bare NiSi(010), in the setting Pnma, whose b is the shortest axis, surface Ni atom (bonded to 6 Si; 1.4 Å below the surface's top heavy atom; one of 4 alike) by r²SCAN on r²SCAN+rVV10 geometries (remark: the thin slab distorts; the surface is metastable, as it has a lower form) => Bader charge of Ni (ground state) -0.48 e, Bader charge of Ni (with the core hole, counting its charge) -0.09 e
bare NiAl(110) surface, surface Ni atom (bonded to 6 Al and 4 Ni, and to Ga of the adsorbate; 0.2 Å below the adsorbate-free surface's top heavy atom) beside intact adsorbed GaCl3, θ = 1.08 nm⁻² by r²SCAN on r²SCAN+rVV10 geometries (remark: at best metastable, as a reacted form is lower) => Bader charge of Ni (ground state) -1.92 e, Bader charge of Ni (with the core hole, counting its charge) -1.15 e